Calculated properties

The (110) surface of Sr4CaO5 (space group I4/m) (11.3 Å film) was studied in GGA-PBEsol, where its ionisation energy equals 3.44 eV.
Within MACE-MPA-0 (machine-learned potential), Sr2Ru3O8 (space group C2/m) is found to have a formation energy per atom of -1.74 eV/atom.
A (10-10)-oriented slab of Y3CuAl5 (thickness t ≈ 12 Å (ordered-cell indices), Lu substitution at the outermost Y sites) was studied in GGA-PBEsol, where its ⟨dNN⟩ equals 2.725 Å, its vertical distance between the top and bottom atoms equals 10.55 Å and its nearest-neighbor distance between a substituted site and the rest of the film equals 2.705 Å.
The (100) surface of BaZn2Al5 (space group Immm) (6.3 Å film) was studied in r²SCAN, where its γ_surf equals 0.72 J/m2.
Within vdW-DF2, a monoclinic Cd3HgS3Se(010) slab (space group Cm, no. 8) (film 10.4 angstroms in thickness) is found to have an ionisation energy of 6.11 eV.
a rhombohedral Sc4RhPd2Ga(10-10) slab (space group R-3m, no. 166) (film 4.0 angstroms in thickness) was studied in HISS, where its DOS within ~0.2 eV of EF equals 0.474 states/eV per atom.
Within r²SCAN, a neutral Fe vacancy (V_Fe) (site 4 of 4) in rhombohedral Fe7Co (space group R-3m, no. 166) (Co-rich environment, 32 atoms per supercell) is found to have an energy of formation of 1.99 eV.
In experiments on TiO2 (phase not stated), the band gap is 3.0 eV (bulk). ramsdellite TiO2 was studied in HSE06, where its calculated largest energy gap near the Fermi level equals 4.143 eV and its calculated energy gap between occupied and unoccupied states equals 4.143 eV.